We ran DFT (PBEsol) on Ti5Ge3 in P63/mcm (+2% (0001) biaxial strain) and found that its unit-cell parameter a is 7.651 angstrom, its unit-cell edge length c is 5.113 angstrom, its density is 5.859 g/cm³, its average nearest-neighbor distance is 2.599 angstrom, its distance from germanium to the closest atom in its first coordination shell is 2.613 angstrom and its d_max from Ge to its first coordination shell is 3.069 angstrom. Experiment gives unstrained Ti5Ge3 (D8_8, P63/mcm) a = 7.563, c = 5.228 Å. When CuPd3 in Cmmm (-0.8% (001) biaxial strain) is calculated with DFT (PBEsol), the d_max from Cu to its first coordination shell is 2.727 angstrom and the strain perpendicular to the (001) plane is 0.808 %.